Computed values

| Formula | Symmetry | System | Theory | ⟨v$_{F}$⟩ [×10⁵ m/s] |
|---|---|---|---|---|
| lutetium nickel phosphide (LuNiP) | P6$_{3}$/mmc | at the r2SCAN equilibrium geometry | r²SCAN | 5.17 |
| intermetallic BaMg$_{2}$Pb$_{2}$ | P4/nmm | at the r2SCAN equilibrium geometry | r²SCAN | 11.4 |
| La5Ni2Al3 | Cmcm | r2SCAN structure, axes b < c < a | r²SCAN | 2.20 |
| intermetallic SrAu$_{3}$In$_{3}$ | Pmmn | r2SCAN-optimized geometry with lattice parameters a < b < c | r²SCAN | 8.35 |
| lanthanum rhodium germanide (LaRh$_{2}$Ge$_{2}$) | I4/mmm | at the r2SCAN equilibrium geometry | r²SCAN | 5.47 |
| MgZn2-type KPb$_{2}$ | - | at the r2SCAN equilibrium geometry | LAK | 8.41 |
| niobium copper silicide (Nb$_{4}$CuSi) | P4/mcc | at the r2SCAN equilibrium geometry | HSE | 3.58 |
| MoB | I41/amd | r2SCAN structure | r2SCAN+SOC | 6.51 |
| barium palladium antimonide (BaPd$_{2}$Sb$_{2}$) | P4/nmm | at the r2SCAN equilibrium geometry | HSE | 6.72 |
| intermetallic LaHg$_{3}$ | P6$_{3}$/mmc | at the r2SCAN equilibrium geometry | r2SCAN+SOC | 4.82 |
| TaB | Cmcm | r2SCAN structure, axes c < a < b | LAK | 7.95 |
| magnesium cobalt germanide (MgCo$_{6}$Ge$_{6}$) | P6/mmm | at the r2SCAN equilibrium geometry | r²SCAN | 5.19 |
| thiospinel CuRh$_{2}$S$_{4}$ | - | at the r2SCAN equilibrium geometry | GGA-PBEsol | 1.91 |
| YCoC2 | Amm2 | r2SCAN structure, axes a < b < c | HSE | 3.05 |
| intermetallic Lu$_{3}$Cu$_{3}$Ga$_{8}$ | Immm | r2SCAN-optimized geometry with lattice parameters a < b < c | HSE | 5.97 |
| hafnium copper phosphide (Hf$_{4}$CuP) | P4/mcc | at the r2SCAN equilibrium geometry | r²SCAN | 3.42 |